Simulation summary

Within a mean-field microkinetic model on RPBE//rev-vdW-DF2 (worse than guessing on published processes), thermal ALD of Ru on Ru(0001) from Ru(dmpd)2, then O2, then H2 (doses: 10 Pa for 2 s then 100 Pa for 10 s then 100 Pa for 10 s, with 5 s purges, dmpd: 2,4-dimethylpentadienyl) (remark: this model missed its lab check; the model has no sink for the precursor's carbon, so any that stays limits growth; no growth of Ru; that may be false, as this functional puts deposition too far uphill) is found to have a net per-cycle Ru growth at 200 °C of 0.00 atoms/nm² and a net per-cycle Ru growth at 300 °C of 0.00 atoms/nm².